Calculated properties

## Fe2SSe (space group #11), two-dimensional structure, 3 layers
r2SCAN+rVV10 results
remark: doubtful
WF: 4.8 eV

## Pt3Ge (space group C2/m), (010) surface, 7.8 Å film
PBE results
WF: 5.2 eV

## ZrTi2(10-10) surface (space group #191), 8.1 Å film
PBEsol results
WF: 3.6 eV

## MoS2, point defect I_S in a sheet, 12.5% I
LDA results
remark: doubtful
WF: 4.7 eV

## WIrO4(010) surface (space group #65), 9.9 Å film
LDA results
WF: 5.0 eV

## TiNbO4(010) surface (space group #30), 4.7 Å film
r2SCAN results
remark: doubtful
WF: 4.5 eV

## CoFe(010) surface (space group #65), 16.0 Å film
PBEsol results
WF: 5.1 eV

## Pt2GeSi (space group P21/m), (010) surface, 5.5 Å film
RPBE results
WF: 4.7 eV

## Ti2TaWN2(110) surface (space group #99), 6.5 Å film
PBEsol results
WF: 3.9 eV

## TaSi2, slab cut parallel to the (0001) plane, about 9 Å thick, with As for the outermost Si
PBE results
WF: 4.4 eV

## ZrN, slab cut parallel to the (10-10) plane, about 8 Å thick, with Ta for the outermost Zr
rev-vdW-DF2 results
WF: 4.0 eV

## HfZrO3Te, neutral Zr vacancy in a sheet, 24-atom cell
WC results
remark: doubtful
WF: 5.3 eV